When La$_2$Ta$_2$O$_5$Se$_2$ (101) (I4/mmm) (4.0 Å thick film) is calculated with MACE-MPA-0 (machine-learned potential), the γ$_{surf}$ is 0.64 J m-2.
We ran PBEsol on Pt$_3$AuZn$_2$ (110) (P4/mmm) (6.0 Å thick film) and found that its γ$_{surf}$ is 1.75 J m-2.
We ran PET-OMat-S (machine-learned potential) on Ta$_2$RuCoSi$_2$ (11$\bar{2}$0) (R$\bar{3}$m) (3.9 Å thick film) and found that its γ$_{surf}$ is 1.86 J m-2.
When RbNiBr$_3$ (11$\bar{2}$0) (P6$_3$/mmc) (14.5 Å thick film) is calculated with HSE06 (remark: not the ground state), the γ$_{surf}$ is 0.12 J m-2.
We ran PBEsol on the (110) surface of W4Pt5Cu (P4/mmm) (7.7 Å film) and found that its γ$_{surf}$ is 2.84 J m-2.
We ran r²SCAN on CaLaCo$_4$P$_4$ (101) (P4/mmm) (3.5 Å thick film) and found that its γ$_{surf}$ is 1.32 J m-2.
We ran PBEsol on Cs$_2$PdTe$_2$ (100) (Immm) (6.1 Å thick film) and found that its γ$_{surf}$ is 0.49 J m-2.
We ran MACE-MPA-0 (machine-learned potential) on Mn$_2$Ge (10$\bar{1}$0) (P$\bar{6}$2m) (5.6 Å thick film) and found that its γ$_{surf}$ is 1.55 J m-2.
When Sr$_2$GaSbP (010) (P2$_1$/m) (8.8 Å thick film) is calculated with MACE-MPA-0 (machine-learned potential), the γ$_{surf}$ is 0.57 J m-2.
We ran r2SCAN+SOC on MgAg$_3$ZnGa (100) (P2$_1$/m) (14.8 Å thick film) and found that its γ$_{surf}$ is 1.02 J m-2.
We ran HSE06 on the (010) surface of BaIn2Ga (Amm2) (10.1 Å film) (remark: doubtful: it includes the strain energy of another functional's geometry) and found that its γ$_{surf}$ is 0.45 J m-2.
When V$_5$Al$_2$ (100) (C2/m) (9.1 Å thick film) is calculated with r²SCAN, the γ$_{surf}$ is 2.58 J m-2.
When MoCr (311) (Fd$\bar{3}$m) (3.6 Å thick film) is calculated with PET-OMat-S (machine-learned potential), the γ$_{surf}$ is 2.92 J m-2.
We ran PET-OMat-S (machine-learned potential) on PdAu$_2$Zn$_2$ (10$\bar{1}$1) (R$\bar{3}$m) (10.8 Å thick film) and found that its γ$_{surf}$ is 1.09 J m-2.
When CrBr$_2$ (001) (P4$_2$/mnm) (7.5 Å thick film) is calculated with HSE06 (remark: doubtful: it includes the strain energy of another functional's geometry), the γ$_{surf}$ is 0.56 J m-2.
We ran optB88-vdW on the (010) surface of Ba2Zn2Al (C2/m) (9.9 Å film) (remark: doubtful: it includes the strain energy of another functional's geometry) and found that its γ$_{surf}$ is 0.89 J m-2.